1. ordered GaP0.5As0.5 (C2, no. 5): PET-OMAD-S (machine-learned potential) volume 21.4 Å³/atom
2. L12 PdAu3, neutral interstitial C atom (C_{i}), 32-atom supercell, Pd-rich conditions: PBEsol (remark: doubtful: it includes the strain energy of another functional's geometry) defect formation energy 2.38 eV
3. intermetallic PdNi4 (C2/m, no. 12), (100)-oriented surface, t_film = 10.8 Å: LDA work function 4.83 eV
4. MnBiFeRuO6 (R3, no. 146): PBEsol (remark: not the ground state) energy of formation -1.14 eV/atom
5. HfZrCN (P3m1, no. 156): SevenNet-l3i5 (machine-learned potential) bulk modulus 237 GPa
6. C54 titanium disilicide, (100)-oriented surface, t_film = 9.5 Å: PBEsol mean distance to the nearest neighbour 2.469 Å, distance between the film's outermost nuclei 8.269 Å, shortest distance between two atoms 2.410 Å
7. WGeSi (P4/nmm, no. 129), Si-site Ni (NiSi), 1/8 substitution: PBEsol density of states within about 0.4 eV of the Fermi level 0.353 states/eV per atom
8. SnPtS2Te2 (Cm, no. 8), Te-site Br (BrTe) (site 3 of 3), 1/8 substitution: PBEsol (remark: doubtful) net spin moment of the cell 0.202 μB, largest spin moment on one atom 0.048 μB